Computed values

Aurivillius-phase SrBi2Ta2O9 (space group Cmc21), Cr on Ta's site; hybrid DFT (HSE06) (remark: a further charge may be stable; this method missed its lab check); max. stable charge state q: 1 e; lowest thermodynamically stable charge state: -2 e
lone Cu adatom on two epitaxial Ag monolayers strained to the in-plane lattice of the underlying Pt(111); DFT (PBEsol) (remark: the added element's arrangement is assumed); nearest-neighbour distance to Ag at the preferred adsorption site: 2.51 Å; height h at the preferred adsorption site, above the top atom of the clean surface: 1.90 Å; Bader charge at the most stable site: 0.09 e; magnitude of the adatom's Hirshfeld magnetic moment (spin only) at the lowest-energy site: 0.00 Bohr magnetons; energy in the hcp hollow less that in the fcc hollow: 0.011 eV
α-aluminum oxide (space group #167), magnesium-nitrogen pair (Mg_Al–N_O), charge 0, spin 1, about C1 symmetry, nucleus: O with 4 Al at 1.86 to 1.99 Å, 2.58 Å from the atom with the most spin; hybrid DFT (HSE06); ¹⁷O isotropic hyperfine coupling constant: -6.25 MHz; A_dip(¹⁷O) (A∥ = A_iso + 2A_dip): -4.97 MHz; ¹⁷O quadrupolar coupling constant CQ: 1.99 MHz; asymmetry of the EFG tensor: 0.41; ∫(ρ↑ − ρ↓) dV over the atom's Voronoi cell: 0.051 electrons; s-projected spin magnetization within the atom's PAW sphere: 0.002 electrons
hydroxylated (101) face of α-cristobalite SiO₂ with 4.9 OH nm⁻² present as single silanols, band of the rock of CH3 bonded to N (the 3rd highest in wavenumber of 4 such; 5 modes per cell) at the reacting site after the step O-SiMe3* + SiH(NMe2)3 → O-SiH(NMe2)2* + SiMe3(NMe2) (earlier: SiMe3(NMe2) binds at O-H and loses NMe2 as HNMe2), 1.6 nm² cell; DFT (PBEsol) (remark: not checked against measurements; the product may have lower forms; rough, from few k-points); infrared band strength per cell, summed over the two in-plane axes: 170 km/mol
diamond cubic Si (space group Fd-3m), Zn on Si's site next to interstitial Co, net spin 0 μB at charge +1 and 1 μB at charge 0; HISS (remark: may be a broken-symmetry spin state; the spin is unsure; such values missed their lab check); photon energy of vertical emission on electron capture at charge +1, if radiative: 1.08 eV; E_abs for electron photoemission to the conduction band from q = 0 (vertical): 1.37 eV; vertical luminescence energy for valence-band hole capture, initial defect charge 0: 0.05 eV; vertical absorption energy for exciting a valence band electron to the defect at charge +1: 0.35 eV
*Al(CH₃)₃ decomposition to *Al(CH₃)₂ + *CH₃ over the Al-terminated (110) facet of Al₃Ta already covered by 7.2 Br adatoms per nm², 1.4 nm² cell; harmonic transition-state theory on rev-vdW-DF2 (remark: this method missed its lab check on clean surfaces' barriers; the surface itself rearranges; the layer rearranges into a lower form than its reference; the layer has a lower arrangement that the search missed; counts from the reactant's rearranged layer; may include a further rebuilding of the surface); log₁₀ of the forward rate constant kf (s⁻¹) at 200 °C: 5.9; log₁₀ of the forward rate constant kf (s⁻¹) at 300 °C: 6.8; log₁₀ of the forward rate constant kf (s⁻¹) at 400 °C: 7.5
Al₈SbAs₇ (space group #216), rhodium incorporated on the aluminum sublattice (Rh_Al), an ordered alloy, on the 16e site with 3 As + 1 Sb neighbours at a mean 2.49 Å; G0W0@r2SCAN + r2SCAN relaxation energies (remark: less sure for a partly filled d or f shell; not converged with the cell's size; not checked against measurements); (+/0) level relative to the valence band maximum: 0.70 eV; (0/−) level relative to the valence band maximum: 1.41 eV
H₂Se(ads) on bare monoclinic-phase HfO₂(1̄11), coverage 0.76 per nm², intact; r2SCAN+rVV10 (remark: at best metastable, as a reacted form is lower in r2SCAN+rVV10); adsorbate net charge from Bader analysis: 0.05 e; vacuum-level change caused by the adsorbate: -0.28 eV
GaN(0001), with three Cl for every four top Ga atoms, one impact of a neutral 25 eV Kr atom, incident along the normal, on a line that passes 1.42 Å from Cl 1.8 Å above the top and 0.16 Å from Ga 0.1 Å below the top, slab at 0 K, depths below the host's highest atom, negative above it; r2SCAN molecular dynamics (remark: one trajectory, not a mean); nearest-neighbor distance of the projectile at t = 66.5 fs: 1.88 Å; nearest-neighbor distance of the projectile at t = 145.1 fs: 2.86 Å; nearest-neighbor distance of the projectile at t = 209.7 fs: 2.74 Å; nearest-neighbor distance of the projectile at t = 285.5 fs: 3.18 Å; nearest-neighbor distance of the projectile at t = 330.4 fs: 4.16 Å
initially bare rutile TiO2(110), after replacing 2.6 O per nm² by S, reaction O(surface) + H2S(g) → S(surface) + H2O(g), 1.15 nm² cell; rev-vdW-DF2//r2SCAN+rVV10 (remark: not checked against measurements; sensitive to the slab's thickness); mean energy of reaction for building up this coverage from zero: 0.61 eV; ΔEr averaged over the coverage interval starting at 1.7 nm⁻² and ending at this coverage: 0.49 eV
β-silicon nitride (space group #176), boron-carbon pair (B_Si–C_Si), net spin 1 μB at charge -2 and 0 μB at charge -3; r2SCAN + one-dimensional multiphonon theory with HSE06 coupling (remark: the pair isn't bound at some charges; one vibration describes it poorly; from an extrapolated curve; other routes probably dominate; such values missed their lab check badly, and real capture can be far faster); σp(T = 300 K) for direct multiphonon capture of a hole at a defect of charge -3: 2.9e-18 cm²
V_O defect in the interface region of a-La₂O₃ on a-HfO₂, 0.5 Å into the amorphous La2O3 from interface 1, total charge +2, reaction: among the atoms of H in the O vacancy + H on a nearby anion, a step that breaks La-O, La-O, La-O, La-O, La-H, Hf-O, Hf-H and O-H and forms La-H, La-O, La-O, La-O, La-H, La-H, O-H, Hf-O and Hf-H; HISS + transition-state theory with a kT/h prefactor (remark: one path at one site in one model; a more direct path may be much lower; may include a change elsewhere in the stack; not checked against measurements); log10 of the ZPE-corrected reverse rate constant in s⁻¹ at 125 °C: -0.5; log10 of the ZPE-corrected reverse rate constant in s⁻¹ at 400 °C: 5.2
SiH3CH3 adsorbed on Si-terminated PtSi(011) (axes b < a < c) precovered with 4.4 PF3 per nm², 1.58 nm² cell; rev-vdW-DF2 (remark: this method missed its lab check on clean surfaces; the layer rearranges into a lower form than its reference; the search may have missed a lower arrangement of the layer); adsorption energy E_ads (negative = bound): -0.34 eV; change in E_ads with respect to the pristine surface (positive = less strongly bound): -0.04 eV
monoclinic zirconium dioxide (space group #14), hafnium-silicon pair (Hf_Zr–Si_Zr), charge -1, spin 1/2, about C1 symmetry, nucleus: Si with 3 O at 1.66 to 1.69 Å, part of the defect and with the most spin; PBEsol on HSE06 geometries; ∫(ρ↑ − ρ↓) dV over the atom's Voronoi cell: 0.563 electrons
amorphous In-Ga-Zn oxide (In:Ga:Zn = 5:1:6), In atom (neighbours O at 2.00, 2.06, 2.08 and 2.09 Å; nearest metal Zn at 3.03 Å; 2.82 Å from the defect) at an O vacancy with one H 3.5 Å away (charge 0; as H on metal; the missing O was bonded to 3 In; the metals nearest to the vacant site are In at 2.0 Å, In at 2.3 Å, In at 2.5 Å, In at 2.8 Å and Zn at 3.4 Å); LAK on r2SCAN geometries (remark: not checked against measurements; a learned potential made the glass; it may ionize in a larger cell; the isotropic part lacks core polarization; this form is never the stable one in HSE06); Fermi contact term for ¹¹⁵In: 25.0 MHz; A_min(¹¹⁵In) (hyperfine principal value of smallest magnitude): 21.2 MHz; intermediate-magnitude principal value of the ¹¹⁵In hyperfine tensor: 22.5 MHz; ¹¹⁵In hyperfine interaction along the principal axis of strongest coupling: 31.4 MHz
B4 zinc oxide, copper-silicon pair (Cu_Zn–Si_Zn), charge +1, C1 symmetry, local vibrational mode: the 3rd highest of 6; DFT (r2SCAN) (remark: its lab check passed, but had no case like this); harmonic vibrational frequency: 809 cm⁻¹; ω_harm (defect ²⁸Si → ³⁰Si): 797 cm⁻¹
ruthenium monosilicide (RuSi) (space group #221), in hydrostatic tension; DFT (r2SCAN); hydrostatic stress per unit linear strain (3B, three times the bulk modulus): 834 GPa
a free-standing (001) film of 6 cation layers cut from monoclinic (P21/c) ZrO2, 2×1 cell, bare, doped with 2 Gd for Zr and 1 O vacancy per 54 Å² cell, dopants in the second cation layer; LDA on r2SCAN+rVV10 geometries (remark: not checked against measurements; includes a lasting rearrangement of the host); energy of solution of bixbyite Gd₂O₃ with formation of monoclinic ZrO₂: -0.195 eV per Gd; change in the vacuum level difference across the slab relative to the undoped slab (surface closer to the dopants minus surface farther away): -0.49 eV
amorphous In-Ga-Zn-O (In:Ga:Zn = 1:1:2), O atom (of a hydroxyl; neighbours Zn at 2.08 Å (which has 5 O), In at 2.10 Å (5 O), Zn at 2.22 Å (4 O); H at 1.016 Å; 1.02 Å from the defect) at interstitial H (charge -1; as a hydroxyl; nearest metals Zn at 2.2 Å, In at 2.4 Å, Zn at 2.4 Å, Zn at 2.7 Å and Zn at 3.0 Å); DFT (r2SCAN) (remark: not checked against measurements; a learned potential made the glass; it may ionize in a larger cell; metals trap two of the electrons, and in HSE06 such forms are almost never as stable as charge +1; without the cell's charged background, about 0.2 eV higher per unit of positive charge; with the core hole its sign may differ); initial-state contribution to the O 1s binding energy shift from the average over O atoms in the defect-free film: -0.20 eV; initial-state chemical shift of the O 1s XPS binding energy from the same atom's defect-free value: -0.20 eV
the aqueous cleavage of the Si-H bond of SiH(CH3)2-H (a cluster model of hydrogen-rich SiC or SiCO) by HF, 3 further explicit waters, etchant at 1 mol/L, direct path with no adduct; LC-ωPBE-D3(BJ)/SMD//B3LYP-D4 (remark: this method missed its lab check; the change with temperature is unreliable); log10(k_Eyring/s⁻¹) per bond at 80 °C with 1 mol/L etchant: -4.5
gas-phase dissociative electron attachment e⁻ + VCpF → VF⁻ + Cp; CCSD(T)//ωB97X-D3(BJ) (remark: not checked against measurements); thermochemical threshold Eth(0 K): 3.82 eV
amorphous C₉₆H₅₄ (a-C:H, [H] = 36 at.%), reaction C=C + NH3 → C(NH2)-CH of one molecule with one C=C bond, at one 1.36 Å bond picked for a low transition state, with the attacked C bonded to 3 C, and the double bond's other C to 3 C at angles of 117° and 124° to the bond; r2SCAN+rVV10 (remark: not checked against measurements; the glass is a bond-switching model); pre-reactive complex energy relative to the separated reactants (free molecule and empty glass): 0.57 eV
zinc orthostannate (Zn₂SnO₄) (space group #91), interstitial hydrogen (Hᵢ), with the pure elements as reservoirs; rev-vdW-DF2 with HSE06 band edges (remark: a lower state may be missing; not checked against measurements); defect formation enthalpy with the Fermi energy at midgap: -0.74 eV; q minimizing the formation energy E_f(q) at EF = Eg/2 above the VBM: 1 e
an adatom of C on free-standing monolayer 2H-MoSe2; dielectric-dependent range-separated hybrid r2SCAN (remark: the same atoms are lower as another defect; a charge is only barely stable; such values missed their lab check); (2+/+) level relative to the valence band maximum: 0.12 eV; (2+/+) level's depth below the conduction band minimum: 2.32 eV; defect level ε(+2/+1) with respect to the vacuum level: -5.87 eV
TS1 of aqueous Ge-Si oxidation by H₂O₂ in the SiGe cluster model Ge(SiH₃)(OH)₂-SiH₃, no further explicit waters, etchant at 1 mol/L, multistep oxidation; at this point: Ge-O forms and H transfer; B3LYP-D4/C-PCM; Ge-Si bond distance (bond to the leaving group): 2.406 Å; magnitude of the imaginary vibrational frequency: 185 cm⁻¹; Ge-O distance (forming bond): 2.341 Å; angle between the incoming and leaving groups at the reaction center: 89 degrees
bare (111)-oriented Al, band of the symmetric C-H stretch of CH3 bonded to C (2 modes per cell) at the reacting site after the step Ru(dmbd)(CO)3 → Ru(dmbd)(CO)2* + CO* (dmbd = 2,3-dimethylbutadiene), 1.1 nm² cell; rev-vdW-DF2 (remark: not checked against measurements; the product may have lower forms); IR band intensity per simulation cell (electric field along the surface normal): 6.9 km/mol
Sn₄AuNi₂ (space group #166), (10-11) top surface, current along [-12-10], single crystal with fully diffuse surfaces; r2SCAN + a Boltzmann size-effect model (remark: not checked against measurements; its bulk resistivity comes from a calculation that missed its lab check); ρ_film (5 nm, 295 K): 20.5 μΩ·cm; ρ_film (10 nm, 295 K): 14.3 μΩ·cm; ρ_film (20 nm, 295 K): 11.0 μΩ·cm
a 3-atom Mg cluster on monolayer 1T-HfS2, unreacted with the surface; rev-vdW-DF2 (remark: the same calculation in r2SCAN+rVV10 missed its lab check); energy change on going from the flat-lying to the heaped or upright form: -0.12 eV
reaction Si₂H₆* → 2 SiH₃* on Ni/Si-terminated NiSi(111) precovered with 8.6 CO per nm², 1.16 nm² cell; rev-vdW-DF2 (remark: this method missed its lab check on clean surfaces' barriers; the surface itself rearranges; the layer rearranges into a higher form than its reference, and a lower one may exist; the saddle has no imaginary mode on a rigid slab; DFT didn't follow the whole path); transition-state energy relative to the separately adsorbed products: 2.51 eV
HfSiO4 (space group I41/amd), Si on Hf's site next to Si on Hf's site, in its lowest form at each charge; hybrid DFT (HSE06) (remark: not checked against measurements); lowest eigenvalue of the elastic dipole tensor in charge state -2, with the Fermi level at the VBM (positive for lattice expansion): 14.1 eV; intermediate principal double-force moment of the defect (elastic dipole, positive = expansive), charge -2, Fermi level at the top of the valence band: 15.2 eV; largest principal elastic dipole component, q = -2, Fermi level referenced to and set at the VBM (positive sign for lattice dilation): 25.6 eV
Pca2₁ Hf₀.₂₅Zr₀.₇₅O₂ with 12.5% Al on cation sites, compensated by vacancies on 3.12% of O sites, stress-free, one quasi-random Zr21Hf7Al4O62 cell; r2SCAN+rVV10 (remark: a more distorted form of the stress-free polar phase is lower); CN_eff(Al): 4.9; average bond length of Al: 1.884 Å; CN_eff(Zr): 6.4; average bond length of Zr: 2.131 Å; CN_eff(Hf): 6.2; average bond length of Hf: 2.103 Å
cleavage of one Al–F bond in adsorbed Al(CH₃CH(CH₂)CH₃)F₂ to give adsorbed Al(CH₃CH(CH₂)CH₃)F and F on Al-terminated Ni₂Al₃(101̄1); harmonic transition-state theory on rev-vdW-DF2 (remark: this method missed its lab check on barriers); log₁₀ of the forward rate constant kf (s⁻¹) at 200 °C: 6.0; log₁₀ of the forward rate constant kf (s⁻¹) at 300 °C: 7.3; log₁₀ of the forward rate constant kf (s⁻¹) at 400 °C: 8.2; log10(k_rev/s⁻¹) at 300 °C, per site at unit coverages: 9.8; base-10 logarithm of the reactive sticking coefficient at 300 °C: 0.0